vacuum-separated Hf0.5Zr0.5O2 (001) slab containing 6 cation planes and constructed from the non-centrosymmetric orthorhombic structure (space group Pca2_1), polar axis c, Hf and Zr in alternate planes, with 1 × (O replaced by NH) on each face per 26 Å² cell, faces named by its polarization as cut by r2SCAN+rVV10 (remark: not checked against measurements; the film left that phase as it relaxed, and what it became depends on the search) -> surface excess stress per side of the slab, parallel to the 5.04 Å cell axis (negative if compressive) 0.20 N/m, half the slab's total excess 2D stress perpendicular to the 5.04 Å lattice vector (tensile positive) 4.45 N/m, magnitude of the shear component of the excess stress per face along the 5.04 Å axis 4.82 N/m
W-on-Ga substitutional defect near the amorphous SiO2/amorphous InGaZnO4 heterointerface, d_int = 2.7 Å (in a-InGaZnO4, from interface #1) by r²SCAN (remark: one site in one model; shallow levels aren't counted; includes a wider rearrangement of the stack) -> stable defect charge from VBM to CBM of amorphous InGaZnO4 3 e
gaseous SiHFCl2, name: dichlorofluorosilane by ωB97X-D3(BJ) -> zero-point vibrational energy (ZPVE) 0.424 eV, lowest harmonic vibrational frequency 182 cm^-1, highest harmonic vibrational frequency 2351 cm^-1
Mo(PF3)4 adsorbed on Si-terminated hexagonal MoSi2(10-11) by r2SCAN+rVV10//rev-vdW-DF2 (remark: the same calculation in rev-vdW-DF2 missed its lab check) -> ΔE_form (ref. Mo(s), HF(g), PH3(g), H2(g)) -9.51 eV
transition state of the gas-phase protolysis Ru(CH3)Cp(CO)2 + HI → RuCpI(CO)2 + CH4, along the singlet reaction coordinate by ωB97X-D3(BJ) -> forming H–C bond length 1.45 Å, Mayer bond order of the forming H-C bond 0.29
AlN, defect pair of a nitrogen vacancy defect and carbon replacing nitrogen (Vac_N–C_N), charge -1, spin 1/2, about Cs symmetry, nucleus: N with 4 Al at 1.86 to 1.91 Å, 1.9 Å from the atom with the most spin, mean of 2 alike by r2SCAN on HSE06 geometries (remark: the sign means little, as η is near 1) -> ¹⁴N NQCC 0.27 MHz
an isolated pair of neutral Na and Au atoms, lowest electronic state found, classical scattering by the repulsive part of the potential, Au striking Na at rest, by laboratory energy by scalar-relativistic r2SCAN (remark: not checked against measurements) -> elastic stopping cross section at 957 eV 678 eV Å², elastic stopping cross section at 2870 eV 1220 eV Å², elastic stopping cross section at 9568 eV 2100 eV Å², elastic stopping cross section at 28703 eV 3140 eV Å²
a-InZnO (In:Zn = 1:1), In atom (bonded to 5 O; 2.62 Å from the defect) at interstitial H (charge +1; as a hydroxyl; nearest metals Zn at 2.4 Å, In at 2.5 Å, Zn at 2.6 Å, In at 2.6 Å and In at 2.7 Å) by r²SCAN (remark: not checked against measurements; a learned potential made the glass; without the cell's charged background, about 0.2 eV higher per unit of positive charge; with the core hole its sign may differ) -> initial-state chemical shift of the In 1s binding energy from its mean in the defect-free film -0.29 eV, initial-state contribution to the In 1s binding energy shift, referenced to the same atom with no defect present -0.04 eV
the gas-phase reaction Hf(OiPr)4 → Hf(OH)(OiPr)3 + propene by PBE0-D3(BJ) -> transition-state imaginary wavenumber (magnitude) 1827 cm^-1, interatomic distance between carbon and hydrogen in the transition state, for the bond that breaks 1.315 Å, interatomic distance between oxygen and carbon in the transition state, for the bond that breaks 2.010 Å, TS O-H bond distance (bond being made) 1.339 Å
the reaction CHCHC* → CHCC* + H* on N-terminated ε-TaN(10-11) by harmonic transition-state theory on RPBE//rev-vdW-DF2 (remark: a much lower path may exist) -> log10 of the forward rate constant in s⁻¹ at 200 °C -2.5, log10 of the forward rate constant in s⁻¹ at 300 °C 0.4, log10 of the forward rate constant in s⁻¹ at 400 °C 2.4, log10 of the backward rate constant in site⁻¹ s⁻¹ at 300 °C and unit coverages -4.7
o-ZrO2:Ce (Pca2₁, 6.25% of cations) with the dopants filling successive neighbouring cation planes stacked along [010], stress-free Zr30Ce2O64 supercell, uniform polarization switching through the Pbcm phase, oxygen passing through the cation planes by LDA (remark: not checked against measurements) -> energy barrier for polarization reversal 133.8 meV per formula unit, ΔE between final and initial polarization states, E_final − E_initial, with dopants kept on their original sites -0.2 meV per formula unit, Ps along c (ΔP/2) 67.9 μC/cm2
bare Mo(110), reaction MoO2Cl2 → MoOCl2* + O* at a full inhibitor layer of HCOOH (bound by HCOOH → CHO2* + ½ H2; 7.2 per nm²), 1.54 nm² cell, gas at 10 Pa by transition-state theory on optB88-vdW//r2SCAN+rVV10 (remark: not checked against measurements; from a constrained structure, not a true saddle; with estimated vibrations) -> log10 of the reverse rate constant in s⁻¹ at 400 °C 10.4